Calculated properties

Within DFT (LDA), YFe2Al10 [#63] is found to have a shear modulus μ of 75 GPa and an E of 186 GPa.
Within DFT-r2SCAN, SrPdIn [Pnma] is found to have a shear modulus μ of 24 GPa and an E of 62 GPa.
Within DFT-r2SCAN, delafossite silver cobalt oxide [#166] (nonmagnetic calculation) is found to have a shear modulus μ of 58.8 GPa and an E of 160 GPa.
Ni6AlTe2 [#107] was studied in r2SCAN+rVV10, where its shear modulus μ equals 56 GPa and its E equals 148 GPa.
KNa8Ag4 [#139] was studied in DFT-r2SCAN, where its shear modulus μ equals 8 GPa and its E equals 21 GPa.
Within r2SCAN+rVV10, Hg3ZrS2Cl6 [#14] is found to have a shear modulus μ of 12 GPa and an E of 31 GPa.
Within DFT-r2SCAN, Hf6RuSb2 [P-62m] is found to have a shear modulus μ of 66 GPa and an E of 169 GPa.
Within r2SCAN+rVV10, Ti4CN [#74] is found to have a shear modulus μ of 57 GPa and an E of 153 GPa.
ScPtCu2 [I4/mmm] was studied in DFT-r2SCAN, where its shear modulus μ equals 52 GPa and its E equals 139 GPa.
KBaBO3 [#12] was studied in DFT-r2SCAN, where its shear modulus μ equals 24 GPa and its E equals 66 GPa.
Within DFT-r2SCAN, SrSnTeO6 [#149] is found to have a shear modulus μ of 48 GPa and an E of 124 GPa.
Within r2SCAN+rVV10, Nd5O4(TeO3)2Cl3 [#12] is found to have a shear modulus μ of 30 GPa and an E of 78 GPa.